DFT results

Al3In3P5As (space group P3m1, #156) by LDA -> harmonic average of the effective mass of holes over crystal directions 0.241 m_0
ordered Cd0.5Zn0.5S0.75Se0.25 (space group Pm, #6) by PBEsol -> harmonic average of the effective mass of holes over crystal directions 0.325 m_0, VRH shear modulus G 23.01 GPa, Hill Young's modulus EH 61.78 GPa, Poisson's ratio νH in the Hill approximation 0.343, aggregate compressional wave velocity VP 4.441 km/s